- sodium iridium boride NaIr$_{3}$B [P6/mmm, no. 191]: HSE06 formation energy per atom 0.0 eV atom⁻¹
- potassium indium iodide K$_{3}$In$_{2}$I$_{5}$ [C2/m, no. 12]: HSE06 formation energy per atom -1.2 eV atom⁻¹
- BaYNO [P4/mmm, no. 123]: PBEsol formation energy per atom -1.9 eV atom⁻¹
- silver aluminum oxide AgAlO$_{2}$ [I$\bar{4}$2d, no. 122]: r2SCAN+D3(BJ)-ATM formation energy per atom -2.1 eV atom⁻¹
- InAl$_{3}$P$_{2}$As$_{2}$ [Amm2, no. 38]: r2SCAN formation energy per atom -0.6 eV atom⁻¹
- Al$_{4}$AsSb$_{3}$ [P3m1, no. 156]: SCAN (remark: doubtful: it includes the strain energy of another functional's geometry) formation energy per atom -0.3 eV atom⁻¹
- Lu$_{4}$SnC$_{2}$P [P$\bar{6}$m2, no. 187]: PBEsol formation energy per atom -0.8 eV atom⁻¹
- Bi$_{2}$S$_{2}$BrI [Pmm2, no. 25]: rev-vdW-DF2 formation energy per atom -0.6 eV atom⁻¹
- LiZnSbO$_{4}$ [I$\bar{4}$, no. 82]: AM05 formation energy per atom -1.3 eV atom⁻¹
- Ga$_{2}$SeS [P2/m, no. 10]: PBEsol (remark: doubtful: it relaxed to a cell whose proportions differ from the given one's by over 8%) formation energy per atom -0.5 eV atom⁻¹
- LaIrSiN [P4/nmm, no. 129]: MACE-MPA-0 (machine-learned potential) formation energy per atom -1.3 eV atom⁻¹
- Ga3Al2As4Sb [R3m]: PET-OMAD-S (machine-learned potential) formation energy per atom -0.3 eV atom⁻¹
- Mg$_{2}$Y$_{2}$Cu$_{2}$AsP$_{3}$ [Cm, no. 8]: MACE-MPA-0 (machine-learned potential) formation energy per atom -0.9 eV atom⁻¹
- lanthanum cobalt tin silicide LaCo$_{2}$SnSi [I4mm, no. 107]: HSE06 formation energy per atom -0.4 eV atom⁻¹
- Ta2MoAsP2 [Amm2]: optB88-vdW (remark: doubtful: it includes the strain energy of another functional's geometry) formation energy per atom -0.7 eV atom⁻¹
- LaGa$_{3}$Al$_{2}$ intermetallic [P$\bar{3}$m1, no. 164]: MS2 formation energy per atom -0.4 eV atom⁻¹
- Cu$_{2}$CdSiSe$_{2}$Te$_{2}$ [C2, no. 5]: rev-vdW-DF2 (remark: doubtful: it includes the strain energy of another functional's geometry) formation energy per atom -0.2 eV atom⁻¹
- Sr2YBiO6 [C2/m]: r2SCAN+D3(BJ) (remark: doubtful: it includes the strain energy of another functional's geometry) formation energy per atom -2.7 eV atom⁻¹
- BaY$_{3}$Al$_{8}$ intermetallic [P3m1, no. 156]: PBEsol formation energy per atom -0.4 eV atom⁻¹
- barium calcium selenide Ba$_{3}$CaSe$_{4}$ [P4/mmm, no. 123]: PET-OMAD-S+D3(BJ) (machine-learned potential) formation energy per atom -2.0 eV atom⁻¹
- silver bismuth oxide AgBiO$_{2}$ [C2/m, no. 12]: HSE06 formation energy per atom -0.7 eV atom⁻¹
- TiSi$_{3}$C$_{4}$ [Amm2, no. 38]: r2SCAN formation energy per atom -0.2 eV atom⁻¹
- Cu2SnSiP4 [I-4]: r2SCAN formation energy per atom -0.1 eV atom⁻¹
- Hg$_{4}$S$_{3}$Te [Amm2, no. 38]: HSE06 formation energy per atom -0.2 eV atom⁻¹